r2SCAN gives Ni₃Cu (001) [C2/m] (outermost layer half a plane of Cu, subsurface Ni) an electron work function of 4.63 eV.
r2SCAN with HSE06 band edges gives the point defect V_In in wolframite InTaO₄ [P2/c] (remark: further charges may be stable) a number of unpaired electrons (q = +2) of 1, a number of unpaired electrons (q = +1) of 2 and a number of unpaired electrons (q = -3) of 0.00.
r2SCAN+rVV10 predicts that La₅P₄Se (011) [Immm] (outermost layer La, subsurface P, La, P, La, P, La and P) has an electron work function of 2.59 eV.
r2SCAN+rVV10 predicts that Sr₆PdN [C2/m] has a layer thickness between outermost atomic planes of 3.67 Å, a center-to-center distance between adjacent layers in the bulk of 6.29 Å and a closest interlayer contact distance of 4.39 Å.
r2SCAN predicts that the (100) surface of RbGd2CuS4 [Cmcm] (ending in RbGd2CuS4 over RbGd2CuS4) has a vertical relaxation of surface rubidium (negative towards the centre of the slab) of 0.23 Å, a vertical relaxation of surface gadolinium (negative towards the centre of the slab) of -0.27 Å and a vertical relaxation of surface copper (negative towards the centre of the slab) of -0.38 Å.
r2SCAN with HSE06 band edges gives the point defect Sᵢ in CaY₂S₄ [Pnma] (in the growth regime where the defect forms most readily) (remark: further charges may be stable) a formation energy for EF in the middle of the band gap of 0.90 eV.
HSE06 gives a random alloy of Al3.778In0.222C3 [R-3m] a computed band gap including spin-orbit coupling of 2.10 eV and a lowest direct bandgap Eg^dir at the computed k-points of 2.90 eV.
r2SCAN gives C15b ZrCu₅ (110) (outermost layer ZrCu₃, subsurface 2 Cu) an electron work function of 3.84 eV.
HSE06 gives ZrS₂ [P6₃mc] a computed monolayer band gap of 2.03 eV.
r2SCAN with HSE06 band edges predicts that the point defect F_O in LiNbO3-type ZnSnO₃ [R3c] has a charge-state transition level (+/0) referenced to the VBM of 3.13 eV and a charge-state transition level (+/0) under the CBM of 0.01 eV.
r2SCAN predicts that a dilute Sr solute in YSi2 [P6/mmm] (remark: it replaces Y; with a chemical potential of -1.93 eV for the replaced atom) has a solution enthalpy referenced to the pure solute element of -1.04 eV.
r2SCAN gives the random-alloy phase of Nb₃Te₀.₂₅Au₀.₇₅ [Pm-3n] a volume of 17.9 Å^3/atom.
r2SCAN+U gives the (11-2) surface of CaCrF5 [C2/c] (ending in F over F, F and Ca2Cr2F4, from the bulk band edges) an EA of 3.99 eV.
r2SCAN with HSE06 band edges predicts that the point defect V_Cd in CdBeSe₂ [Pna2₁] has a charge-state transition level (-/2-) referenced to the VBM of 1.14 eV and a charge-state transition level (-/2-) under the CBM of 1.68 eV.
r2SCAN predicts that the (001) surface of LaCuMgS3 [P21/m] (ending in S over MgS) has a specific surface energy of 0.48 J/m2.
HSE06 predicts that a nearest-neighbor V_Se–In_Zn pair in ZnSe has a M_tot (q = +3) of 0 μ_B, a M_tot (q = +1) of 0 μ_B and a M_tot (q = -1) of 0 μ_B.
r2SCAN with HSE06 band edges gives NbO(AsO₄) [P4/n] (remark: only lower bounds) a p-type doping limit above the VBM of 2.00 eV.
r2SCAN gives L21 UAu₂In (111) (outermost layer half a plane of In, subsurface Au) a specific surface energy of 1.13 J/m2.
r2SCAN with HSE06 band edges predicts that the point defect Zr_Y in tetragonal Ba₂YTaO₆ (remark: further charges may be stable) has a charge-state transition level (+/0) referenced to the VBM of 5.05 eV and a charge-state transition level (+/0) under the CBM of 0.01 eV.
HSE06 predicts that HgAl₂Te₄ (100) [I-4] (outermost layer Te, subsurface half a plane of Te and HgAl₂, from the bulk band edges) has a valence band maximum below the vacuum level of 6.22 eV.
r2SCAN with HSE06 band edges predicts that the point defect Pt_Zr in ZrO₂ [Pca2₁] has a charge-state transition level (2+/+) referenced to the VBM of 0.66 eV, a charge-state transition level (2+/+) under the CBM of 4.83 eV, a charge-state transition level (+/0) referenced to the VBM of 1.22 eV, a charge-state transition level (+/0) under the CBM of 4.27 eV, a charge-state transition level (0/-) referenced to the VBM of 2.85 eV and a charge-state transition level (0/-) under the CBM of 2.65 eV.
r2SCAN with HSE06 band edges gives the point defect S_N in BN [F-43m] (in the growth regime where the defect forms most readily) (remark: further charges may be stable) a formation energy for EF in the middle of the band gap of 4.40 eV.
r2SCAN+rVV10 gives Rb₃BP₂ (110) [C2/c] (outermost layer RbP, subsurface Rb, from the bulk band edges) a valence band maximum below the vacuum level of 2.99 eV.
r2SCAN gives Ir₃Se₈ (02-21) [R-3] (outermost layer 3 Se, subsurface Se) a vertical relaxation of surface selenium (negative towards the centre of the slab) of -0.05 Å.